First-principles data

| crystal | space group | theory | magnetization M [μB per atom] |
|---|---|---|---|
| Hf2CTe | P63/mmc | DFT (r2SCAN) | 0.00 |